DFT results

Zr3TiN4 (zirconium titanium nitride) (Cmmm, orthorhombic), neutral H at an interstitial site, simulation box of 32 atoms
functional: OFR2
N(E) within ~0.4 eV of EF: 0.361 states/eV per atom

PdAl2 (Pnma)
functional: HSE06
N(E) within ~0.4 eV of EF: 0.189 states/eV per atom

TiAl3-type Pd3Ta, Sn dopant on a Ta site, with 11.1% tin
functional: r²SCAN+SOC
N(E) within ~0.4 eV of EF: 0.367 states/eV per atom

U3Fe2Si7 (uranium iron silicide) (P2/m, monoclinic), La dopant on a U site (next to 2 Fe and 12 Si), 1 in every 6 substituted
functional: PBEsol+SOC
N(E) within ~0.4 eV of EF: 1.269 states/eV per atom
net spin magnetisation per cell: 4.417 μB
highest spin moment of any atom: 1.167 μB
largest orbital moment magnitude on any atom: 1.722 μB

Fe2O3 (R-3c), Ti substituting for Fe, 1 in 16
functional: r²SCAN
remark: doubtful: the cells may be in different spin or electronic states, so their differences needn't come from the stated change
N(E) within ~0.4 eV of EF: 0.254 states/eV per atom

Sc-Pt-Sn compound ScPt12Sn3 (P4/mmm, tetragonal), neutral H at an interstitial site, simulation box of 32 atoms
functional: r²SCAN+D3(BJ)
N(E) within ~0.4 eV of EF: 0.351 states/eV per atom

L12 FeNi3 (Pm-3m, cubic), Pd dopant on a Fe site, 1 in every 8 substituted
functional: PBEsol
N(E) within ~0.4 eV of EF: 0.936 states/eV per atom
electron spin polarization in an energy window around EF: -51.75 %
net spin magnetisation per cell: 33.92 μB
highest spin moment of any atom: 2.884 μB

Pd-Au compound Pd3Au4 (Immm, orthorhombic), neutral Pd on the Au site (next to 4 Au and 8 Pd), simulation box of 35 atoms
functional: rev-vdW-DF2
N(E) within ~0.4 eV of EF: 0.866 states/eV per atom

V-Ni compound VNi7 (P-6m2, hexagonal)
functional: PBEsol+SOC
N(E) within ~0.4 eV of EF: 1.600 states/eV per atom

As3Rh6SbSr (P-6m2, hexagonal), neutral Sr interstitial, simulation box of 33 atoms
functional: r²SCAN
N(E) within ~0.4 eV of EF: 0.455 states/eV per atom

Ge6HfSi2TiW2 (C2, monoclinic)
functional: LDA (VWN)
N(E) within ~0.4 eV of EF: 0.368 states/eV per atom

RhNi3Se8 (P-3m1)
functional: LDA
N(E) within ~0.4 eV of EF: 0.433 states/eV per atom

Mo-Co-Al compound MoCo2Al (P4/mmm, tetragonal), neutral vacancy on the Mo sublattice, simulation box of 32 atoms
functional: r²SCAN
N(E) within ~0.4 eV of EF: 0.632 states/eV per atom

Ba-Pt-Ni compound BaPt3Ni2 (P6/mmm, hexagonal), neutral vacancy on the Ba sublattice, simulation box of 36 atoms
functional: optB88-vdW
N(E) within ~0.4 eV of EF: 1.286 states/eV per atom

AsCu3S4 (P-43m, cubic), W dopant on a Cu site, 1 in every 12 substituted
functional: r²SCAN
N(E) within ~0.4 eV of EF: 0.310 states/eV per atom

Cr-Al compound CrAl2 (Cmcm, orthorhombic)
functional: PBEsol
N(E) within ~0.4 eV of EF: 0.511 states/eV per atom
highest spin moment of any atom: 1.827 μB

CdI2-type Te2Zr
functional: rVV10
N(E) within ~0.4 eV of EF: 0.337 states/eV per atom

Ga3In4SeTe6 (P-1, triclinic)
functional: OFR2
N(E) within ~0.4 eV of EF: 0.443 states/eV per atom

Mo-Cr compound Mo3Cr (Pm-3n, cubic), neutral Mo on the Cr site, simulation box of 32 atoms
functional: r²SCAN
N(E) within ~0.4 eV of EF: 0.665 states/eV per atom

tetragonal MnRh2Sb
functional: r²SCAN
N(E) within ~0.4 eV of EF: 0.366 states/eV per atom
electron spin polarization in an energy window around EF: 10.75 %
highest spin moment of any atom: 4.057 μB

Ta2Ti6Si5Ge3 (Pm), Mo substituting for Ta (next to 3 Ge, 5 Si, 2 Ta and 2 Ti), 1 in 4
functional: OFR2
N(E) within ~0.4 eV of EF: 0.586 states/eV per atom

Zr-Pt-Ni compound Zr3Pt2Ni (P21/m, monoclinic)
functional: PBEsol
N(E) within ~0.4 eV of EF: 0.752 states/eV per atom

Mg-Zn-In compound Mg4ZnIn5 (P-1, triclinic)
functional: LDA
N(E) within ~0.4 eV of EF: 0.390 states/eV per atom

HfZr5TiN7 (Cm)
functional: HSE06
N(E) within ~0.4 eV of EF: 0.291 states/eV per atom